DFT results

According to DFT-PBE, Mg2CdZnO4 (#156) has a K_0 of 110 GPa.

At the SevenNet-l3i5+D3(BJ) (machine-learned potential) level, ordered Ga0.2Al0.8P (#82) shows a K_0 of 92 GPa.

At the SevenNet-l3i5 (machine-learned potential) level, HfTa2TiO8 (#35) shows a K_0 of 194 GPa.

At the MACE-MPA-0 (machine-learned potential) level, Ru7Rh3 (#156) shows a K_0 of 328 GPa.

According to rigid-ion Morse (force field), Sc4Zr2TiO12 (#148) has a K_0 of 221 GPa.

According to PET-OMat-S (machine-learned potential), Zr2VW3Si3 (Amm2) has a K_0 of 195 GPa.

At the PET-OMat-S (machine-learned potential) level, Fe2Co4InAl (R-3m) shows a K_0 of 176 GPa.

According to SevenNet-l3i5 (machine-learned potential), TaSiC2 (P63mc) has a K_0 of 199 GPa.

According to DFT-PBEsol, Mn2FeNi (#123) has a K_0 of 191 GPa.

At the MACE-MPA-0 (machine-learned potential) level, TaNb2WO8 (#2) (remark: doubtful: it relaxed to a cell whose proportions differ from the given one's by over 8%) shows a K_0 of 178 GPa.

At the DFT-PBE level, NaBiZrTiO6 (Cm) shows a K_0 of 46 GPa.

According to PET-OMat-S (machine-learned potential), Sc4AlInN6 (Pm) has a K_0 of 193 GPa.

At the optB88-vdW level, Si (silicon) shows a K_0 of 89 GPa. Measurements on Si (Fd-3m) find a bulk modulus of 98 GPa (diamond).

According to DFT-PBE, Cu3AgO2 (#166) (remark: doubtful) has a K_0 of 71 GPa.

According to SevenNet-l3i5+D3(BJ) (machine-learned potential), Li2TaNbO6 (#148) has a K_0 of 142 GPa.

At the SevenNet-l3i5 (machine-learned potential) level, LaScTaNbO8 (#8) shows a K_0 of 83 GPa.

According to PET-OMAD-S (machine-learned potential), Ti2VCN2 (#164) has a K_0 of 279 GPa.

According to PET-OMat-S (machine-learned potential), CdMg2Zn2Te5 (Pm) has a K_0 of 37 GPa.

According to MACE-MPA-0 (machine-learned potential), Ga5P3As2 (R3m) has a K_0 of 76 GPa.

According to DFT (LDA), ordered Si0.5Sn0.25Ge0.25 (#115) has a K_0 of 72 GPa.

According to MACE-MPA-0 (machine-learned potential), Mn12Si3Ge (Pm-3m) has a K_0 of 148 GPa.

According to PET-OMAD-S (machine-learned potential), PdAuSn8 (#21) has a K_0 of 61 GPa.

According to DFT-r2SCAN, CaLa (Pm-3m) has a K_0 of 23 GPa.

According to DFT-PBEsol, SnGe7Si4 (P3m1) has a K_0 of 72 GPa.